compound & symmetry & case & functional & energy of formation [eV/atom] \\
\hline
Fe8O9 & P-1 & - & r²SCAN+U & -1.48 \\
Te$_{31}$ZnZr$_{32}$ & Cm, No. 8 & - & r2SCAN meta-GGA & -0.97 \\
O$_{6}$ThY$_{3}$ & P2$_{1}$/m, No. 11 & - & r2SCAN meta-GGA & -3.72 \\
O$_{11}$Pb$_{9}$Ti & P4, No. 75 & - & HSE06+D3 & -1.31 \\
Fe$_{3}$Ir$_{5}$ & Cmmm, No. 65 & - & r2SCAN meta-GGA & -0.12 \\
ordered Hf$_{0.75}$Ti$_{0.25}$O$_{2}$ & I$\bar{4}$2m, No. 121 & - & r²SCAN+rVV10 & -3.71 \\
LaMgPdSi$_{2}$ & P4/nmm, No. 129 & - & r2SCAN meta-GGA & -0.75 \\
HfZr2N3 & P-3m1 & - & r²SCAN+rVV10 & -2.01 \\
Ir$_{3}$Zn & Imm2, No. 44 & - & DFT (PBEsol) & -0.09 \\
AlGeNi & F$\bar{4}$3m, No. 216 & - & r²SCAN+rVV10 & -0.42 \\
As$_{7}$Ca$_{8}$F$_{8}$Mg$_{8}$O$_{32}$Se & C2, No. 5 & - & r²SCANh & -2.68 \\
GeHfPt & Pnma, No. 62 & - & DFT (PBEsol) & -0.96 \\
Al$_{2}$B$_{2}$Cr$_{3}$ & Cmmm, No. 65 & nonmagnetic calculation & r2SCAN meta-GGA & -0.18 \\
NaSi & C2/c & - & r²SCAN+rVV10 & -0.06 \\
B$_{6}$Lu$_{2}$Rh$_{9}$ & P6/mmm, No. 191 & - & r2SCAN meta-GGA & -0.67 \\
Ba2SnTe3 & C2/c & - & HSEsol & -1.41 \\
Cd$_{2}$Se$_{3}$Zn & Cmc2$_{1}$, No. 36 & - & r2SCAN meta-GGA & -0.78 \\
CaZn2As2 & P-3m1 & - & HSE06+D3 & -0.80 \\
Ba$_{24}$Mo$_{7}$NbO$_{48}$ & P1, No. 1 & - & r2SCAN meta-GGA & -2.82 \\
ordered Sn$_{0.9375}$Ge$_{0.0625}$O$_{2}$ & Fmmm, No. 69 & - & r²SCANh & -1.85 \\
Mg2ZrN2 & P-3m1 & - & r²SCAN+rVV10 & -1.25 \\
AsS$_{2}$ & C2, No. 5 & - & rev-vdW-DF2 & -0.13 \\
Hg2Sn2SbP3 & C2 & - & r²SCAN+rVV10 & 0.03 \\
NbRu35 & P-6m2 & no spin & r2SCAN meta-GGA & -0.01 \\